GGA-PBEsol run on SbGaN2 [No. 156] finished: density = 5.769 g cm⁻³, average nearest-neighbor distance = 2.019 angstrom, a-axis length = 3.232 angstrom, unit-cell parameter c = 6.986 angstrom, average distance from the Sb site to its 4 nearest neighbors = 2.424 angstrom
r2SCAN meta-GGA run on BaAl2HfO6 [No. 155] finished: density = 7.153 g cm⁻³, average nearest-neighbor distance = 1.993 angstrom, a-axis length = 5.339 angstrom, unit-cell parameter c = 13.14 angstrom, average distance from the Hf site to its 3 nearest neighbors = 2.053 angstrom
GGA-PBE run on GeSiC2 [P63mc] finished: density = 4.572 g cm⁻³, average nearest-neighbor distance = 1.920 angstrom, a-axis length = 3.170 angstrom, unit-cell parameter c = 10.41 angstrom, average distance from the Ge site to its 4 nearest neighbors = 1.971 angstrom
GGA-PBEsol run on CoPtB [Ima2] finished: density = 14.20 g cm⁻³, average nearest-neighbor distance = 2.077 angstrom, a-axis length = 4.460 angstrom, b-axis length = 5.310 angstrom, unit-cell parameter c = 5.232 angstrom, average distance from the Pt site to its 15 nearest neighbors = 2.622 angstrom